Calculated properties

crystal, space group, system, functional, remark, combined area of the spin-up and spin-down Fermi surfaces [Å⁻²], ⟨v_F⟩ [×10⁵ m/s], Fermi-level DOS per atom [states/(eV atom)]
LiPt7, Fm-3m, -, r2SCAN + spin-orbit coupling, not checked against measurements, 48.6, 4.56, 1.12
half-Heusler MgNiSb, -, -, PBEsol, not checked against measurements, 29.7, 7.37, 0.475
L12 TaRh3, Pm-3m, -, r2SCAN + spin-orbit coupling, not checked against measurements, 30.2, 6.39, 0.464
C54 TiSi2, Fddd, with a the shortest axis and c the longest, LAK, not checked against measurements, 25.4, 7.27, 0.343
Ta3AlC2 MAX phase, -, -, PBEsol, not checked against measurements, 4.40, 4.80, 0.0768
tetragonal SrAg2Ge2, I4/mmm, -, r2SCAN, not checked against measurements, 19.2, 9.11, 0.291
tetragonal ScCu2Si2, I4/mmm, -, HSE06, not checked against measurements, 16.6, 9.26, 0.168
hexagonal Ru2B3, P6_3/mmc, -, HSE06, not checked against measurements, 20.8, 8.59, 0.156
tetragonal W2N, I4_1/amd, -, r2SCAN + spin-orbit coupling, not checked against measurements; the lattice has imaginary phonons at 295 K in one or more functionals, 33.3, 5.05, 0.530
δ-WC, -, -, TASK, not checked against measurements, 10.3, 5.93, 0.124
bcc Ta, -, -, r2SCAN (VASP), not checked against measurements, 70.6, 6.93, 1.22
orthorhombic Ca2MgPt2, Immm, -, RPBE, not checked against measurements, 20.0, 7.25, 0.438
CrB-type MoB, -, -, TASK, not checked against measurements, 41.8, 7.31, 0.407
alpha-ThSi2-type LaSi2, -, -, r2SCAN, not checked against measurements, 21.3, 7.29, 0.458
fcc Ca, Fm-3m, -, r2SCAN + spin-orbit coupling, not checked against measurements, 24.1, 5.64, 1.27
trigonal Ni2Ga3, P-3m1, -, r2SCAN, not checked against measurements, 23.0, 8.32, 0.265